Computed values

* clean (100) surface of TiN, reaction Ru(EtCp)2 → C14H17Ru* + H* (by C-H scission, on the surface's metal atoms; Ru(EtCp)2 = bis(ethylcyclopentadienyl)ruthenium) at a full inhibitor layer of octylphosphonic acid (bound by OctPO3H2 → PC8H18O3* + ½ H2; 5.0 per nm²), in-plane cell area 1.78 nm², pressure of the gas 10 Pa: transition-state theory on optB88-vdW//r2SCAN+rVV10 (remark: not checked against measurements; from a constrained structure, not a true saddle; with estimated vibrations) log10 of the reaction probability per collision (250 °C) -30.5